According to MACE-MPA-0 (machine-learned potential), TiTa₅Ru₆ (P2/m) (-2% biaxial strain in the (010) plane) has an E_strained − E_unstrained of 13.91 meV atom⁻¹ and a mean in-plane stress σ_∥ (positive = tensile) of -7.170 GPa.
At the PBE level, Fe₂HfSi₂ (Pbcm) (-4.5% biaxial strain in the (100) plane, other dimensions held) (remark: doubtful) shows an E_strained − E_unstrained of 90.87 meV atom⁻¹.
At the PBEsol level, Cs2LiScCl6 (R-3m) (+3.6% biaxial strain in the (10-10) plane) shows an E_strained − E_unstrained of 7.902 meV atom⁻¹ and a mean in-plane stress σ_∥ (positive = tensile) of 1.211 GPa.
According to PET-OMat-S (machine-learned potential), Co₄HfZrSi₄ (P4/mmm) (+3.6% uniaxial strain along [110], other dimensions held) has an E_strained − E_unstrained of 16.32 meV atom⁻¹ and a uniaxial stress (tension positive) of 10.17 GPa.
At the PBE level, Nb₆Fe₇ mu phase (+2% biaxial strain in the (0001) plane, other dimensions held) (remark: doubtful) shows an E_strained − E_unstrained of 13.88 meV atom⁻¹.
At the PBEsol level, In2Si2O7 (C2/m) (-1% biaxial strain in the (001) plane) shows an E_strained − E_unstrained of 1.740 meV atom⁻¹ and a mean in-plane stress σ_∥ (positive = tensile) of -2.112 GPa.
According to MACE-MPA-0 (machine-learned potential), Nb2AsP3 (Cm) (-2.25% uniaxial strain along [001], other dimensions held) has an E_strained − E_unstrained of 7.314 meV atom⁻¹ and a uniaxial stress (tension positive) of -6.366 GPa.
At the MACE-MPA-0+D3(BJ) (machine-learned potential) level, Mo2S3Se (P3m1) (+1% uniaxial strain along [1-100]) shows an E_strained − E_unstrained of 1.420 meV atom⁻¹ and a uniaxial stress (tension positive) of 2.484 GPa.
At the PET-OMat-S+D3(BJ) (machine-learned potential) level, ScInAlN₃ (Imm2) (-1.5% uniaxial strain along [100], other dimensions held) shows an E_strained − E_unstrained of 3.534 meV atom⁻¹ and a uniaxial stress (tension positive) of -7.034 GPa.
According to PET-MAD-S 1.6 (machine-learned potential), Ge₃Si₃N₈ (R3) (+1.6% biaxial strain in the (0001) plane, other dimensions held) has an E_strained − E_unstrained of 10.02 meV atom⁻¹ and a mean in-plane stress σ_∥ (positive = tensile) of 9.282 GPa.
At the r2SCAN level, Ti₄Co₇Ge₃Si₃ (R3m) (-3% biaxial strain in the (0001) plane) (remark: doubtful) shows an E_strained − E_unstrained of 32.71 meV atom⁻¹.
According to MACE-MPA-0 (machine-learned potential), MoRu (P-6m2) (-1% uniaxial strain along [11-20]) has an E_strained − E_unstrained of 1.125 meV atom⁻¹ and a uniaxial stress (tension positive) of -2.444 GPa.
At the PET-MAD-S 1.6+D3(BJ) (machine-learned potential) level, B6O (R-3m) (+1.6% uniaxial strain along [1-100], other dimensions held) shows an E_strained − E_unstrained of 3.197 meV atom⁻¹ and a uniaxial stress (tension positive) of 8.609 GPa.
At the GFN1-xTB (tight binding) level, CoNi₂Si₆ (I4/mmm) (+2.25% shear strain between [001] and [100]) shows an E_strained − E_unstrained of 0.971 meV atom⁻¹ and a shear component of the stress tensor of 0.936 GPa.
At the EAM (force field) level, L12 AuCu₃ (+2.25% shear strain between [110] and [001]) shows an E_strained − E_unstrained of 1.605 meV atom⁻¹ and a shear component of the stress tensor of 1.758 GPa.
According to HSE06, InGaSb₂ (P3m1) (+3% shear strain between [11-20] and [1-100]) (remark: doubtful: it includes the strain energy of another functional's geometry) has an E_strained − E_unstrained of 2.115 meV atom⁻¹.
According to r2SCAN, thiospinel CuTi₂S₄ (+1% biaxial strain in the (001) plane) has an E_strained − E_unstrained of 1.450 meV atom⁻¹ and a mean in-plane stress σ_∥ (positive = tensile) of 1.391 GPa.
According to GFN1-xTB (tight binding), TiO2 (Pnma) (+2% biaxial strain in the (010) plane) (remark: doubtful: it relaxed to a cell whose proportions differ from the given one's by over 8%) has an E_strained − E_unstrained of 5.081 meV atom⁻¹ and a mean in-plane stress σ_∥ (positive = tensile) of 2.752 GPa.
At the PBEsol level, In₂TeS (Ima2) (+1.2% biaxial strain in the (001) plane) shows an E_strained − E_unstrained of 1.298 meV atom⁻¹ and a mean in-plane stress σ_∥ (positive = tensile) of 0.617 GPa.
According to PBE+D3(BJ), Al₄P₂BiSb (Pmm2) (+1.2% uniaxial strain along [010]) has an E_strained − E_unstrained of 1.071 meV atom⁻¹ and a uniaxial stress (tension positive) of 1.116 GPa.
According to GFN1-xTB (tight binding), Al5As4Sb (I-4m2) (-1% biaxial strain in the (001) plane) has an E_strained − E_unstrained of 1.056 meV atom⁻¹ and a mean in-plane stress σ_∥ (positive = tensile) of -0.755 GPa.
According to GFN1-xTB (tight binding), Ti5CN4 (R-3m) (-2% biaxial strain in the (11-20) plane) has an E_strained − E_unstrained of 9.632 meV atom⁻¹ and a mean in-plane stress σ_∥ (positive = tensile) of -8.607 GPa.
According to MACE-MPA-0 (machine-learned potential), BaSi2 (P6/mmm) (-0.5% uniaxial strain along [1-100]) has an E_strained − E_unstrained of 0.076 meV atom⁻¹ and a uniaxial stress (tension positive) of -0.190 GPa.
According to PET-OMAD-S (machine-learned potential), an ultrathin sheet of PdTa₂S₅Se (+1% uniaxial strain along a shortest lattice vector) has an E_strained − E_unstrained of 1.021 meV atom⁻¹ and a uniaxial membrane stress (negative in compression) of 0.971 N/m.